{"formula": "Si(110) whose outermost Si atoms each hold one H", "case": "reaction Si-H* + HfCl4 → Si-HfCl3* + HCl (ligand exchange on a hydrogen-ended surface), 1.25 nm² surface cell", "xc": "rev-vdW-DF2//r²SCAN+rVV10", "remark": "not checked against measurements", "activation energy with respect to the adsorbed reactant [eV]": 2.06, "ETS relative to separated reactants [eV]": 1.71, "reverse barrier from the adsorbed products [eV]": 0.35, "ΔE‡_overall, largest rise from any state to a subsequent one, desorption step included [eV]": 2.06}
{"formula": "Si0.5Ge0.5(100)(2×1) with one H per dimer atom", "case": "etch step (*Ge)(*Si)SiF2 + HF(g) + H2O(g) → (*Si)SiF3 + *GeH + H2O(g) (HF breaking the Si-Ge back bond, with H2O as the proton's relay; once the site has reacted with 1 HF), Si site with initial bonds d(Si–F) = 1.60 and 1.60 Å, d(Si–Si) = 2.35 Å, d(Si–Ge) = 2.38 Å, A_cell = 1.22 nm²", "xc": "ωB97M-V//r²SCAN+rVV10 with a CCSD(T) cluster correction", "remark": "r2SCAN+rVV10 missed its lab check on barriers; a lower path may exist; one random arrangement of the alloy", "reaction barrier with respect to the adsorbed reactant [eV]": 1.38, "transition state energy with respect to the separated reactants [eV]": 0.67, "reverse barrier from the adsorbed products [eV]": 1.79}
{"formula": "amorphous Al2O3 with 7.2 OH per nm²", "case": "reaction nPrCOOH → C4H7O2* + H* (by O-H scission; nPrCOOH = butanoic acid), 1.11 nm² cell", "xc": "rev-vdW-DF2//r²SCAN+rVV10", "remark": "r2SCAN+rVV10 missed its lab check on barriers; one patch of a glass that a learned potential made; the slab has a lower form", "energy barrier with respect to the adsorbed state [eV]": 0.31, "ETS relative to the separated reactants [eV]": -1.09}
{"formula": "Ru(0001) surface, no adsorbates or surface termination groups", "case": "reaction W(CO)6 → W(CO)5* + CO* (dissociative adsorption), 1.01 nm² surface cell", "xc": "rev-vdW-DF2//r²SCAN+rVV10", "remark": "r2SCAN+rVV10 missed its lab check on barriers; a lower path may exist", "activation barrier from an intermediate [eV]": 0.28, "ETS relative to separated reactants [eV]": -3.17, "reverse barrier from an intermediate [eV]": 0.53}
{"formula": "densified vitreous SiO2", "case": "reaction Si-O + H2O → Si-OH + H-O of one molecule with one Si-O bond, scission of a representative 1.62 Å bond, with 4 O around the attacked silicon and 2 Si subtending 137° at the leaving oxygen", "xc": "r²SCAN+rVV10", "remark": "barely checked against measurements; the glass is a bond-switching model; other bonds change too; probably about 0.2 eV too low, to judge by coupled cluster on molecules; includes the molecule's move from another atom, where it may react more easily; the attacked bond doesn't fully break", "energy barrier relative to the most stable pre-reaction complex at the bond [eV]": 1.99}
{"formula": "Co (0001), bare", "case": "reaction aniline → C6H6N* + H* (by C-H scission), 0.84 nm² supercell", "xc": "RPBE//r²SCAN+rVV10", "remark": "r2SCAN+rVV10 missed its lab check on barriers", "energy barrier with respect to the adsorbed state [eV]": 1.05, "ETS relative to the separated reactants [eV]": 1.29}
{"formula": "Mo (110), bare", "case": "reaction C4H11OSi* + H2 → SiMe3(OMe) + H* at a full inhibitor layer of methoxytrimethylsilane (bound by SiMe3(OMe) → SiC4H11O* + ½ H2; 2.6 per nm²), 1.54 nm² supercell", "xc": "optB88-vdW//r²SCAN+rVV10", "remark": "r2SCAN+rVV10 missed its lab check on layers' densities and losses; a barrierless path may exist; a higher saddle may lie on the way; a lower path may exist; the adsorbed molecule has a nearly broken bond; the saddle covers only part of the step", "energy barrier with respect to the adsorbed state [eV]": 0.61}
{"formula": "Ge(110):Cl", "case": "reaction H(g) + Cl* → HCl(g) (abstraction by a radical) at a surface Ge atom, 1.36 nm² surface cell", "xc": "HSE06-D3(BJ)//r²SCAN+rVV10", "remark": "r2SCAN+rVV10 missed its lab check on barriers; includes the strain of a crowded layer", "activation energy with respect to the adsorbed reactant [eV]": 0.11, "ETS relative to separated reactants [eV]": 0.11, "reverse barrier from the adsorbed products [eV]": 1.72, "ΔE‡_overall, largest rise from any state to a subsequent one, desorption step included [eV]": 0.32}
{"formula": "NH2/H-terminated GaN(10-10), with one NH2 per surface Ga and one H per surface N", "case": "reaction N-H* + GaMe3 → N-GaMe2* + CH4 (first ligand exchange), 0.99 nm² surface cell", "xc": "rev-vdW-DF2//r²SCAN+rVV10", "remark": "r2SCAN+rVV10 missed its lab check on barriers; a higher saddle may lie on the way", "activation energy with respect to the adsorbed reactant [eV]": 1.36, "ETS relative to separated reactants [eV]": 0.44, "reverse barrier from the adsorbed products [eV]": 1.76, "ΔE‡_overall, largest rise from any state to a subsequent one, desorption step included [eV]": 1.36}
{"formula": "otherwise H-covered (11-20) surface of 4H-SiC", "case": "reaction H(g) + Cl* → HCl(g) (abstraction by a radical) at a surface Si atom, neighbouring C site occupied by H, cell area 1.07 nm²", "xc": "r²SCAN+rVV10", "remark": "this method missed its lab check on barriers", "activation energy with respect to the adsorbed reactant [eV]": 0.47, "ETS relative to separated reactants [eV]": 0.40, "reverse barrier from the adsorbed products [eV]": 0.30, "ΔE‡_overall, largest rise from any state to a subsequent one, desorption step included [eV]": 0.47}
{"formula": "amorphous HfO2 with 6.7 OH per nm²", "case": "reaction O-[C5H13O2Si]* + Hf(OtBu)4 → O-Hf(OtBu)3* + [C5H13O2Si]OtBu* (Hf(OtBu)4 = tetrakis(tert-butoxo)hafnium) at a full inhibitor layer of trimethoxy(propyl)silane (bound by Si(nPr)(OMe)3 + H* → SiC5H13O2* + CH4O; 2.5 per nm²), 1.19 nm² cell", "xc": "ωB97M-V//r²SCAN+rVV10", "remark": "not checked against measurements; a higher saddle may lie on the way; an unconfirmed saddle; crowded by its periodic images; one patch of a glass that a learned potential made", "energy barrier with respect to the adsorbed state [eV]": 2.77}
{"formula": "amorphous Si3N4 with 4.3 F and 4.3 NH per nm²", "case": "reaction Ru(tmm)(CO)3 → RuC7H6O3* (in which the surface's Si-N bond parts; Ru(tmm)(CO)3 = tricarbonyl(trimethylenemethane)ruthenium), 1.16 nm² cell", "xc": "HSE06-D3(BJ)//r²SCAN+rVV10", "remark": "r2SCAN+rVV10 missed its lab check on barriers; its edge-sharing tetrahedra may be unusually reactive; one patch of a glass that a learned potential made; the slab has a lower form", "energy barrier with respect to the adsorbed state [eV]": 2.05, "ETS relative to the separated reactants [eV]": 1.28}
{"formula": "bare Ir(111)", "case": "reaction H2O → OH* + H* (dissociative adsorption), 1.02 nm² cell", "xc": "r²SCAN+rVV10", "remark": "this method missed its lab check on barriers", "activation energy with respect to the adsorbed reactant [eV]": 0.91, "ETS relative to separated reactants [eV]": 0.26, "activation energy of the reverse reaction [eV]": 0.45}
{"formula": "amorphous TiO2 with 4.1 OH per 100 Å² of surface", "case": "reaction O-H* + Ru(EtCp)(NC4H4) → O-Ru(EtCp)* + pyrrole (Ru(EtCp)(NC4H4) = (ethylcyclopentadienyl)(pyrrolyl)ruthenium), 1.46 nm² supercell", "xc": "HSE06-D3(BJ)//r²SCAN+rVV10", "remark": "r2SCAN+rVV10 missed its lab check on barriers; one patch of a glass that a learned potential made", "energy barrier with respect to the adsorbed state [eV]": 1.09, "ETS relative to the separated reactants [eV]": -0.82}
{"formula": "bare m-ZrO2(-111)", "case": "reaction SiMe3(NMe2) → SiMe3* + NMe2* (dissociative adsorption), 1.33 nm² surface cell", "xc": "HSE06-D3(BJ)//r²SCAN+rVV10", "remark": "r2SCAN+rVV10 missed its lab check on barriers; a lower path may exist", "activation energy with respect to the adsorbed reactant [eV]": 0.96, "ETS relative to separated reactants [eV]": -0.52, "activation energy of the reverse reaction [eV]": 0.59, "Ea,overall (largest energy increase from any state to a later one) [eV]": 0.96}
{"formula": "pristine (100) surface of TiN", "case": "reaction RuO4 → RuO3* + O* at a full inhibitor layer of HCOOH (bound by HCOOH → CHO2* + ½ H2; 5.6 per nm²), 1.78 nm² supercell", "xc": "rev-vdW-DF2//r²SCAN+rVV10", "remark": "not checked against measurements; its electronic state is in doubt; the adsorbed precursor is ionized, so this holds only at about one per cell", "energy barrier with respect to the adsorbed state [eV]": 1.02}